DFT results

When cubic K2HfTeO6 (Fm-3m) (-1.2% uniaxial strain along [001]) is calculated with SevenNet-l3i5 (machine-learned potential), the strain energy Es is 1.962 meV atom⁻¹ and the longitudinal stress in uniaxial tension (+) or compression (−) is -4.056 GPa.